Computed values

Crystal	Symmetry	System	Method	Remark	Result
pyrochlore yttrium digermanate	-	-	r2SCAN	-	rms vibrational amplitude of yttrium along a single axis at T = 298 K 0.068 angstrom; rms vibrational amplitude of germanium along a single axis at T = 298 K 0.051 angstrom; rms vibrational amplitude of oxygen along a single axis at T = 298 K 0.065 angstrom
Sr2ZnAsN	P21/m	-	r2SCAN with spin–orbit coupling	The undoped crystal's own electrons and holes change the coefficient by 10 μV/K or more up to 10¹⁸ per cm³ at 900 K, and the second set's often at heavier doping and lower temperature too. Those values hang on the gap, and on giving electrons and holes the same relaxation time. r2SCAN usually makes a gap too narrow. HSE06 gives these bands a gap of 1.50 eV	number density of carriers of each sign without doping at 600 K 2.8e+15 cm⁻³; number density of carriers of each sign without doping at 900 K 1.8e+17 cm⁻³
wurtzite cadmium(II) telluride	-	free holes	PBEsol on HSE06 bands with spin–orbit coupling	-	total DOS mass m$_{d}$* at T = 300 K 0.57 m_0; effective DOS at 300 K 1.1 ×10¹⁹ per cm³; modelled thermoelectric power at 1 × 10¹⁸ carriers/cm³ and 300 K 440 uV/K; modeled (S²σ)_max at 300 K 12 μW/(cm K²); electronic dielectric constant 7.30; static dielectric constant ε$_{0}$ 10.3
ilmenite silver metaantimonate	R$\bar{3}$, rhombohedral	free holes	HSE06 with spin–orbit coupling	-	absolute Seebeck coefficient S(T = 600 K) at doping level N = 1e+18 cm⁻³ 817 uV/K; absolute Seebeck coefficient S(T = 600 K) at doping level N = 1e+19 cm⁻³ 619 uV/K; absolute Seebeck coefficient S(T = 600 K) at doping level N = 1e+20 cm⁻³ 420 uV/K; absolute Seebeck coefficient S(T = 600 K) at doping level N = 1e+21 cm⁻³ 222 uV/K
Mg3WN3	Cmcm	-	r2SCAN	-	atomic volume 11.5 Å³ per atom
orthorhombic Be$_{2}$S$_{3}$Zn	Fdd2, orthorhombic	electron transport	HSE06 with spin–orbit coupling	-	absolute Seebeck coefficient S(T = 600 K) at doping level N = 1e+18 cm⁻³ -529 uV/K; absolute Seebeck coefficient S(T = 600 K) at doping level N = 1e+19 cm⁻³ -336 uV/K; absolute Seebeck coefficient S(T = 600 K) at doping level N = 1e+20 cm⁻³ -175 uV/K; absolute Seebeck coefficient S(T = 600 K) at doping level N = 1e+21 cm⁻³ -56 uV/K
orthorhombic magnesium silicon nitride	-	-	r2SCAN	-	√⟨u_a²⟩ of N at 298 K 0.063 angstrom; root mean square displacement (RMSD) of N along the crystallographic b axis at 298 K 0.060 angstrom; 298 K rms displacement ⟨u_c²⟩^(1/2) of nitrogen atoms 0.063 angstrom
triclinic CuNi$_{2}$O$_{6}$Te	P1, triclinic	-	r2SCAN+U and HSE06	-	maximum longitudinal piezoelectric stress coefficient 0.68 C/m²; maximum longitudinal piezoelectric coefficient d$_{33}$* 5.8 pC/N; largest piezoelectric shear constant d 12.0 pC/N; magnitude of the piezoelectric charge constant under hydrostatic pressure 1.0 pC/N; piezoelectric voltage constant g$_{33}$ maximized over crystal orientation 54.9 mV m/N; square of the maximum thickness-mode electromechanical coupling factor 1.6 %